Simulation summary

At the SevenNet-0 (machine-learned potential) level, a neutral missing Rb atom (12-fold site) in trigonal ordered Rb1.5Na0.5BeF4 (#164) (28 atoms per supercell, pure elements as reference) shows a ΔEf of 5.00 eV.

According to HISS, the rhombohedral F6 Mn1 Ni1(11-20) surface (#148) (12.4 Å slab) has a calculated band-gap energy of 0.76 eV.

According to r²SCAN+D3(BJ), Ca substituting for Mg in MgV2O4 (I41/amd) (1 in 4) (remark: not the ground state) has an electronic DOS in a window of about ±0.4 eV centered on the Fermi energy of 0.392 states/eV per atom, an electron spin polarization in an energy window around EF of 99.88 %, a total spin magnetic moment of the cell of 16 Bohr magnetons and a maximum local spin moment of 1.664 Bohr magnetons.

According to PBEsol, orthorhombic Ag1 S3 Sc1 Sn1 (#63) has a formation energy per atom of -0.98 eV atom⁻¹.